Calculated properties

At the DFT (LDA) level, a 2D sheet of monoclinic ordered ZrS$_{0.5}$Se$_{0.5}$Te (space group Pm) (1 monolayer) shows a density of states N(E) averaged over approximately E$_F$ ± 0.2 eV of 0.208 states/eV per atom.
At the vdW-DF2 level, MgLaIrSi2 (space group I-4m2) shows a density of states N(E) averaged over approximately E$_F$ ± 0.2 eV of 0.457 states/eV per atom.